r2SCAN+rVV10 gives the calcium nickel gallium silicide Ca₂Ni₃GaSi₄ [C222, No. 21] an electronic density of states near the Fermi level (within about 0.4 eV) of 0.380 states/eV per atom.
PBEsol+D3 predicts that substitutional O on the F site (O_F) (site 6 of 6) in ZnAs₂F₁₂ [P-1, No. 2] (1 out of 36) has a total magnetic moment per cell of 1 μ_B and a largest local spin magnetic moment μ_spin of 0.936 μ_B.
HSE06 hybrid DFT predicts that ordered Cu₂Si₀.₂₅Ge₀.₇₅ [I4mm, No. 107] (remark: doubtful: it includes the strain energy of another functional's geometry) has an enthalpy of mixing ΔH_mix from the P4/nmm end members Cu₂Ge and Cu₂Si of 2.825 meV/atom.
GGA-PBEsol predicts that Co₃Al intermetallic [P-6m2, No. 187] has a lattice parameter a of 2.566 Å, a lattice parameter c of 7.774 Å, a density of 7.631 g/cc, a mean nearest-neighbour distance of 2.429 Å and a minimum atomic pair distance r_min of 2.413 Å.
N12 predicts that the (100) face of Ni₄Cu₃Al intermetallic [I4/mmm, No. 139] (5.4 Å thick) has an electronic density of states near the Fermi level (within about 0.2 eV) of 0.836 states/eV per atom.
r2SCAN+rVV10 predicts that substitutional Pb on the In site (Pb_In) in a sheet of ordered In₀.₅Ga₀.₅Se₀.₅Te₀.₅ (1 out of 9) (remark: doubtful) has a total magnetic moment per cell of 0.500 μ_B and a largest local spin magnetic moment μ_spin of 0.103 μ_B.
PBEsol+D3(BJ) predicts that Rb2GeClBr3 [Immm] has an electron band mass of 0.14 m_e.
GGA-PBEsol gives KTlI2 [R-3m] a cell volume per atom of 42.2 Å^3/atom.
GGA-PBEsol gives substitutional W on the In site (W_In) (6-fold site) in indium sulfide In₃S₄ [I4₁/amd, No. 141] (1 out of 12) an electronic density of states near the Fermi level (within about 0.4 eV) of 0.288 states/eV per atom.
GGA-PBEsol predicts that the (11-20) face of Ir₃Co intermetallic [P-6m2, No. 187] (6.7 Å thick) has a vacuum work function of 4.91 eV.
GGA-PBEsol predicts that the (100) face of Ru₃Ir intermetallic [Imm2, No. 44] (6.8 Å thick) has an electronic density of states near the Fermi level (within about 0.2 eV) of 1.306 states/eV per atom.
DFT-LDA predicts that NaCu₃ZrTe₂S₂ [Cmm2, No. 35] has a cell volume per atom of 22.0 Å^3/atom.
BEEF-vdW predicts that the (10-10) face of Rh₂NiZn₃ intermetallic [P-3m1, No. 164] (10.8 Å thick) has a theoretical energy band gap of 0.00 eV.
GGA-PBEsol predicts that the cobalt gallium boride Co₅GaB₂ [Immm, No. 71] has a polycrystalline longitudinal elastic wave velocity v_l of 6.639 km s⁻¹, a speed of sound (shear waves, polycrystal) of 3.425 km s⁻¹ and a Debye temperature Θ_D from the average sound velocity of 538.5 K.
HSE06 hybrid DFT predicts that the strontium oxide SrO₃ [Aea2, No. 41] has a cell volume per atom of 14.4 Å^3/atom.
PET-OMat-S (machine-learned potential) gives La substituting for K in rhombohedral KNbO3 [R3m] (1 in 7) a ΔE_sub of -3.20 eV.
HSE06 hybrid DFT predicts that a neutral native C interstitial (Cᵢ) in hafnium niobium carbide Hf₃NbC₄ [Cmmm, No. 65] (calculated in a cell of 32 atoms) has an electronic density of states near the Fermi level (within about 0.4 eV) of 0.180 states/eV per atom.
MACE-MPA-0 (machine-learned potential) gives the nickel aluminum arsenide Ni₁₂AlAs₃ [P4/mmm, No. 123] a ΔH_f of -0.24 eV atom⁻¹.
r2SCAN meta-GGA gives a neutral vacant Ca site (Va_Ca) (5-fold site) in Ca₅P₃H [P6₃/mcm, No. 193] (36-atom cell, chemical potentials of the pure elements) a ΔE_f of 3.95 eV.
r2SCANh gives the europium magnesium hydride EuMg₂H₆ [P4/mmm, No. 123] a theoretical largest energy gap near the Fermi level of 1.002 eV, a theoretical highest occupied to lowest unoccupied eigenvalue gap of 1.002 eV and a largest local spin magnetic moment μ_spin of 6.829 μ_B.
HSE12 predicts that ordered PbS₀.₅Se₀.₂₅Te₀.₂₅ [R-3m, No. 166] has a theoretical energy band gap of 1.04 eV.
GGA-PBEsol predicts that the Sc₅PS₄ (010) surface [Immm, No. 71] (10.3 Å thick) has a vacuum work function of 2.97 eV.
optB88-vdW predicts that the (11-20) face of AgInSn intermetallic [R3m, No. 160] (6.7 Å thick) (remark: doubtful) has an electronic density of states near the Fermi level (within about 0.2 eV) of 0.273 states/eV per atom.
WC gives the barium copper antimonide Ba₃Cu₄Sb₄ [C2/m, No. 12] an electronic density of states near the Fermi level (within about 0.4 eV) of 0.239 states/eV per atom.